compound & case & theory & remark & nuclear quadrupole coupling constant C_Q of ¹⁷O [MHz] \\
\hline
amorphous InGaZnO4 & O atom (bonded to 2 Ga and 1 Zn; 2.72 Å from the defect) at an O vacancy (charge 0; the missing O was bonded to 1 In, 2 Ga and 1 Zn; nearest metals Ga at 1.5 Å, Ga at 1.7 Å, Zn at 2.2 Å, In at 2.4 Å and Ga at 3.5 Å) & LAK on r²SCAN geometries & such values missed their lab check; a learned potential made the glass & 5.57 \\